Simulation summary

ωB97M-V//ωB97X-D3(BJ) gives the gas-phase dissociation SbMe2(OiPr) → SbMe2 + OiPr (remark: not checked against measurements) a dissociation energy at 0 K of 3.00 eV.
B2GP-PLYP-D3(BJ)//ωB97X-D3(BJ) gives the gas-phase dissociation NbF5(PMe3) → NbF4(PMe3) + F (remark: not checked against measurements) a dissociation energy at 0 K of 5.42 eV.
r2SCAN-D4//ωB97X-D3(BJ) predicts that the gas-phase dissociation MnCp(C2H4)(CO)2 → Mn(C2H4)(CO)2 + Cp (remark: not checked against measurements; the double hybrid and the other functionals disagree) has a dissociation energy at 0 K of 3.75 eV.
CCSD(T)//ωB97X-D3(BJ) predicts that the gas-phase dissociation WO2H(OiPr) → WO2H + OiPr (remark: not checked against measurements; some of this molecule's thresholds have a large triples correction) has a dissociation energy at 0 K of 5.21 eV.
r2SCAN-D4//ωB97X-D3(BJ) predicts that the gas-phase dissociation Cu(acac)(NMe3) → Cu(acac) + NMe3 (acac: acetylacetonato) (remark: not checked against measurements) has a dissociation energy at 0 K of 1.44 eV.
ωB97M-V//ωB97X-D3(BJ) gives the gas-phase dissociation Sc(SMe)3 → Sc(SMe)2 + SMe (remark: not checked against measurements) a dissociation energy at 0 K of 3.71 eV.
CCSD(T)//ωB97X-D3(BJ) predicts that the gas-phase dissociation Te(OH)(OtBu) → Te(OH) + OtBu (remark: not checked against measurements) has a dissociation energy at 0 K of 2.57 eV.
r2SCAN-D4//ωB97X-D3(BJ) gives the gas-phase dissociation Al(OH)(Me-amd)2 → Al(OH)(Me-amd) + Me-amd (Me-amd: N,N'-dimethylacetamidinato) (remark: not checked against measurements) a dissociation energy at 0 K of 4.46 eV.
B2GP-PLYP-D3(BJ)//ωB97X-D3(BJ) gives the gas-phase dissociation P(NEtMe)2(OH) → P(NEtMe)(OH) + NEtMe (remark: not checked against measurements) a dissociation energy at 0 K of 3.01 eV.
PBE0-D3(BJ)//ωB97X-D3(BJ) predicts that the gas-phase dissociation Cu(acac)(py) → Cu(py) + acac (acac: acetylacetonato, py: pyridine) (remark: not checked against measurements) has a dissociation energy at 0 K of 4.01 eV.
CCSD(T)//ωB97X-D3(BJ) gives the reaction CoF(CO)3(g) → Co(CO)3(g) + F(g) (remark: not checked against measurements; some of this molecule's thresholds have a large triples correction; a ground state's spin is unsure; spin-contaminated) a dissociation energy at 0 K of 4.28 eV.
PBE0-D3(BJ)//ωB97X-D3(BJ) predicts that the gas-phase dissociation LaCl2(OtBu) → LaCl2 + OtBu (remark: not checked against measurements) has a dissociation energy at 0 K of 4.91 eV.
CCSD(T)//ωB97X-D3(BJ) gives the gas-phase dissociation GeH3(NHtBu) → GeH2(NHtBu) + H (remark: not checked against measurements) a dissociation energy at 0 K of 3.44 eV.
CCSD(T)//ωB97X-D3(BJ) predicts that gas-phase Hf(i-Pr)Cl3 → HfCl3 + i-Pr (remark: not checked against measurements) has a dissociation energy at 0 K of 3.05 eV.
B2GP-PLYP-D3(BJ)//ωB97X-D3(BJ) gives cleavage of the MoCl5–NiPr2 bond in gas-phase MoCl5(NiPr2) (remark: not checked against measurements) a dissociation energy at 0 K of 1.18 eV.
ωB97M-V//ωB97X-D3(BJ) gives the gas-phase dissociation VCpF → VF + Cp (remark: not checked against measurements) a dissociation energy at 0 K of 4.55 eV.
PBE0-D3(BJ)//ωB97X-D3(BJ) gives the gas-phase dissociation SeCl(OtBu) → SeCl + OtBu (remark: not checked against measurements) a dissociation energy at 0 K of 2.30 eV.
ωB97M-V//ωB97X-D3(BJ) gives cleavage of the Cr(CO)3(N2)–CO bond in gas-phase Cr(CO)4(N2) (remark: not checked against measurements) a dissociation energy at 0 K of 1.49 eV.
CCSD(T)//ωB97X-D3(BJ) gives the gas-phase dissociation SnMe3(OMe) → SnMe3 + OCH3 (remark: not checked against measurements) a dissociation energy at 0 K of 3.63 eV.
PBE0-D3(BJ)//ωB97X-D3(BJ) gives the gas-phase dissociation GeH3(hmds) → GeH2(hmds) + H (hmds: bis(trimethylsilyl)amido) (remark: not checked against measurements) a dissociation energy at 0 K of 3.32 eV.
PBE0-D3(BJ)//ωB97X-D3(BJ) gives the gas-phase dissociation WF6(thf) → WF6 + THF (thf: tetrahydrofuran) (remark: not checked against measurements) a dissociation energy at 0 K of 0.17 eV.
B2GP-PLYP-D3(BJ)//ωB97X-D3(BJ) predicts that the gas-phase dissociation CoEt(CO)4 → Co(CO)4 + C2H5 (remark: not checked against measurements; the double hybrid and the other functionals disagree; spin-contaminated) has a dissociation energy at 0 K of 2.88 eV.
B2GP-PLYP-D3(BJ)//ωB97X-D3(BJ) predicts that the gas-phase dissociation CoCp(SMe2) → Co(SMe2) + Cp (remark: not checked against measurements; a ground state's spin is unsure) has a dissociation energy at 0 K of 4.23 eV.
r2SCAN-D4//ωB97X-D3(BJ) predicts that MoO2Cl2(tetrahydrofuran) → MoOCl2(tetrahydrofuran) + O• (gas phase) (thf: tetrahydrofuran) (remark: not checked against measurements; a ground state's spin is unsure) has a dissociation energy at 0 K of 5.96 eV.
PBE0-D3(BJ)//ωB97X-D3(BJ) predicts that the gas-phase dissociation SiMe3(hfac) → SiMe2(hfac) + CH3 (hfac: hexafluoroacetylacetonato) (remark: not checked against measurements) has a dissociation energy at 0 K of 1.37 eV.
B2GP-PLYP-D3(BJ)//ωB97X-D3(BJ) predicts that the gas-phase dissociation GeCl3(hfac) → GeCl2(hfac) + Cl (hfac: hexafluoroacetylacetonato) (remark: not checked against measurements) has a dissociation energy at 0 K of 2.96 eV.
r2SCAN-D4//ωB97X-D3(BJ) predicts that the gas-phase fragmentation TiCl3(hmds) → TiCl3 + hmds (hmds: bis(trimethylsilyl)amido) (remark: not checked against measurements) has a dissociation energy at 0 K of 3.78 eV.
CCSD(T)//ωB97X-D3(BJ) gives the gas-phase dissociation BCpMe2 → BCpMe + CH3 (remark: not checked against measurements) a dissociation energy at 0 K of 4.16 eV.
CCSD(T)//ωB97X-D3(BJ) predicts that the gas-phase dissociation SiCpMe3 → SiMe3 + Cp (remark: not checked against measurements) has a dissociation energy at 0 K of 3.30 eV.
B2GP-PLYP-D3(BJ)//ωB97X-D3(BJ) gives the gas-phase dissociation Hf(SiH3)(NMe2)3 → Hf(SiH3)(NMe2)2 + NMe2 (remark: not checked against measurements) a dissociation energy at 0 K of 4.52 eV.
r2SCAN-D4//ωB97X-D3(BJ) gives NbCl5(thf) → NbCl5 + thf in the gas phase (thf: tetrahydrofuran) (remark: not checked against measurements) a dissociation energy at 0 K of 0.94 eV.
PBE0-D3(BJ)//ωB97X-D3(BJ) gives the gas-phase dissociation WO2(OtBu)2 → WO(OtBu)2 + O (remark: not checked against measurements) a dissociation energy at 0 K of 6.95 eV.